Simulation summary

diamond cubic Si in Fd-3m, Ge on Si's site next to interstitial Fe, charge +1, spin 3/2, about Cs symmetry, nucleus: Si with 4 Si at 2.36 to 2.42 Å and 1 Fe at 2.71 Å, 2.71 Å from the atom with the most spin, mean of 2 alike by r2SCAN on HSE06 geometries -> net spin on the atom (in its Voronoi cell) 0.016 electrons